Computed values

compound & space group & system & method & remark & result & lab value \\
\hline
CoGeMgO$_4$ & #74 & Sn substitutional on Ge, 1 in 4 & HSE06 & - & calculated electronic gap between occupied and empty levels 3.133 eV; total spin moment m$_s$ of the cell 0.000 μ_B; maximum local spin moment 2.502 μ_B & - \\
ordered Mg$_{0.5}$Zn$_{0.5}$Te & #160 & (11$\bar{2}$0) surface plane, 6.6 Å film & PBEsol+D3 & doubtful: it includes the strain energy of another functional's geometry & specific surface energy 0.54 J/m^2 & - \\
O$_6$Pb$_2$TiZr & #38 & (010) surface plane, 8.0 Å film & PBE & - & ionization potential (IP) 5.10 eV & - \\
HfZrC2 & R-3m & (10-10) surface, 5.7 Å film & PW91 & - & DOS within ~0.2 eV of E$_F$ 0.650 states/eV per atom & - \\
LaB6 & Pm-3m & - & LDA & doubtful: it includes the strain energy of another functional's geometry & formation enthalpy -0.56 eV per atom & formation enthalpy = -400.4 kJ/mol (298 K, solution calorimetry in Pt) \\
BrCuHLi & #160 & (11$\bar{2}$0) surface plane, 5.6 Å film & PBEsol & - & electron affinity 2.88 eV & - \\
LaO$_6$Sc$_2$Y & #8 & (010) surface plane, 3.5 Å film & LDA & doubtful: it includes the strain energy of another functional's geometry & specific surface energy 1.27 J/m^2 & - \\
NbO$_{10}$Ta$_2$V & #38 & - & HSE06 & - & calculated band gap E$_g$ 3.17 eV & - \\
Co$_2$Cu & #139 & - & PBE & - & calculated band gap E$_g$ 0.00 eV & - \\
CNTi$_2$ & #166 & (10$\bar{1}$0) surface plane, 4.4 Å film & r2SCAN+rVV10 & - & work function Φ 4.37 eV & - \\
In4GaSb5 & R3m & - & PBE+D3(BJ) & - & calculated band gap E$_g$ 0.00 eV & Ga0.2In0.8Sb (alloy, F-43m): band gap = 0.23 eV (polycrystal, 300 K, electrical and optical) \\
BiInSe$_3$ & #160 & two-dimensional structure, 1 layer & revPBE+D3(BJ) & doubtful: it includes the strain energy of another functional's geometry & formation enthalpy -0.40 eV per atom & - \\